First-principles data

formula  space group  case  theory  remark  result
BiInO3  Pna2_1, orthorhombic  -  AMSET without the carriers' screening of phonons (r2SCAN's bands fitted to HSE06's, with spin-orbit coupling)  -  Fröhlich scattering fraction for holes in the impurity-free crystal at 600 K 91 %; AMSET peak σS² along the most favorable axis divided by σS² along the least favorable axis at equal p-type doping and 600 K 1.4; maximum p-type power factor along the best axis at 600 K from AMSET 3.4 μW/(cm K²); AMSET-predicted p-type electrical conductivity at a carrier density of 10¹⁹ cm⁻³ and T = 600 K 1 S/cm; hole mobility at p = 10¹⁹ cm⁻³ and 600 K (AMSET) 0.0 cm²/(V s)
Cu2InAlS4  I-4  -  r2SCAN+rVV10  -  volume 19.5 Å^3/atom
Ti3GeC2 MAX phase  -  (10-10)-oriented surface  r2SCAN  -  work function φ 3.99 eV
BaNi2(AsO4)2  R-3, rhombohedral  -  r2SCAN+U  without scattering by spins  lattice thermal conductivity along the a axis at 300 K from the Boltzmann transport equation with r2SCAN+U 4.65 W m-1 K-1; b-axis κ_L at 300 K from the phonon BTE with r2SCAN+U 4.65 W m-1 K-1; κ_L along c at 300 K (r2SCAN+U, phonon BTE) 1.85 W m-1 K-1; r2SCAN+U Boltzmann-transport lattice thermal conductivity κ_l along the highest-κ direction at 300 K 4.65 W m-1 K-1; κ_l,avg (300 K, isotopically pure, BTE, r²SCAN+U) 3.74 W m-1 K-1
Mg3HgTe4  I-42m  -  TASK  -  calculated min. direct gap minus E_g (TASK mGGA) 0.00 eV
Li2Cr2(PO4)3  P-1  -  r2SCAN+DMFT at 600 K with no U on the anions, paramagnetic, from the conductivity under 0.5 eV  -  DMFT plasma energy from the partial conductivity sum rule with a cutoff of 0.5 eV 0.28 eV
NaPb4S5  Immm, orthorhombic  -  r2SCAN+rVV10  -  total magnetic moment per atom 0.00 μB per atom
Hf3ZnN  Cmcm, orthorhombic  (010)-oriented surface  r2SCAN  -  surface energy σ 2.20 J/m²